Computed values

PBEsol gives Al₄Cr₂Zr in #139 a wavenumber of the lowest-lying optical phonon at the Brillouin zone centre (negative if imaginary) of 147.7 cm⁻¹.